Computed values

r2SCAN meta-GGA gives an O atom (bonded to 1 Ga and 2 Zn; 3.05 Å from the defect) at interstitial H (charge +1; as a hydroxyl; nearest metals Zn at 2.4 Å, Zn at 2.4 Å, Zn at 2.5 Å, Ga at 2.6 Å and Zn at 2.6 Å) in amorphous multicomponent oxide with In, Ga and Zn cations in a mole ratio of 1:3:6 (remark: not checked against measurements; a learned potential made the glass; without the cell's charged background, about 0.2 eV higher per unit of positive charge; with the core hole its sign may differ) an O 1s binding energy shift without final-state effects, relative to the O average in the defect-free film of -0.23 eV and an initial-state chemical shift of the O 1s XPS binding energy from the same atom's defect-free value of 0.15 eV.